Computed values

[SevenNet-0 (machine-learned potential)] InAl2B3N6 (Cm), neutral N vacancy (site 1 of 6), 36-atom cell, from the pure elements: ΔEf = 2.6 eV
[N12] rock-salt GaTe (Fm-3m), S substituting for Te, 1 in 27 (remark: doubtful): density of electronic states g(E) within roughly 0.4 eV on either side of the Fermi level = 0.444 states/eV per atom